[DFT (LDA)] MgSn₂O₃ (No. 67), atomically thin sheet, 2-layer slab: cleavage energy = 0.36 J/m2
[PET-OMAD-S (machine-learned potential)] MgCd2Hg3S6 (Cm): volume = 24.6 Å³/atom